According to PBEsol, a neutral interstitial N atom in AuMg7 in Fm-3m (64-atom supercell, Au-rich conditions) (remark: doubtful: the cell's symmetry or starting geometry may have kept it from a lower structure) has a formation energy of -1.38 eV.
At the LDA level, In substituting for Pt (next to 3 Se and 3 Te) in Pt5Se6Te4 in P-3m1 (1 in 20) shows a density of states within about 0.4 eV of the Fermi level of 0.341 states/eV per atom.
At the PBEsol level, an Al dopant on a Ge site (site 5 of 5) in germanium carbide in P3m1 (substituted fraction x = 1/15) shows a substitution energy of 0.27 eV.
According to r2SCAN+SOC, a Zn dopant on an In site (site 1 of 4) in In5Rh in Pmma (substituted fraction x = 1/20) has a density of states within about 0.4 eV of the Fermi level of 0.349 states/eV per atom.
According to SCAN, the (001) surface of MgZnO2 in I41/amd (10.6 Å film) has an ionization energy of 4.64 eV.
According to CAM-B3LYP, platinum monosulfide in P42/m has a computed widest gap near the Fermi level of 4.036 eV and a computed gap between filled and empty levels of 4.036 eV. Measurements on PtS (P42/mmc) find a band gap of 0.64 eV (thermal gap).
According to PBEsol, CuLa3 in P4/mmm has a density of states within about 0.2 eV of the Fermi level of 1.296 states/eV per atom, a mean Fermi velocity of 3.249 10⁵ m/s, a shear modulus (Hill average) of 21.39 GPa, a Young's modulus (Hill average) of 52.78 GPa, an elastic constant C11 of 69.39 GPa and an elastic constant C12 of 15.80 GPa.
According to PBEsol, Zr3Ir2RhGa3 in P-62m has a volume of 16.7 Å³ per atom.
According to HSE06, a neutral Se-site vacancy (next to 3 Cr and 1 Cu) in Cr3Cu2SbSe8 in R-3m (28-atom host supercell) has a net spin moment of the cell of 18.13 μB and a largest spin moment on one atom of 3.327 μB.
At the r2SCAN level, Hf3Zr5O4 in Imm2 shows a density of 9.244 g/cm³, a mean distance to the nearest neighbour of 2.193 Å, a lattice constant a of 6.554 Å, a lattice constant b of 7.661 Å, a lattice constant c of 7.552 Å and a mean distance from Zr to its 3 nearest neighbours of 2.274 Å.
According to HSE06+D3, an isolated sheet of PtSSe in R-3m (2 monolayers) has an electron affinity of 4.73 eV.
According to HSE06, the Al2GaLaPd(0 1 0) surface in Imm2 (8.7 Å thin film) has a work function of 3.92 eV.
At the PET-MAD-S 1.6 (machine-learned potential) level, Sc5Pt4Ga in P4/mmm shows a lowest optical phonon at the zone centre (negative if imaginary) of 41.26 cm⁻¹.
According to PET-OMAD-S (machine-learned potential), the Se2Y3(11-20) surface in R-3m (3.9 Å thin film) has a surface energy of 1.04 J/m².
According to r2SCAN, MgInBi in Pnma (remark: doubtful) has a density of states within about 0.4 eV of the Fermi level of 0.212 states/eV per atom.
According to PBEsol, the Sb2SeY3(11-20) surface in P-3m1 (4.2 Å thin film) has a surface energy of 0.98 J/m².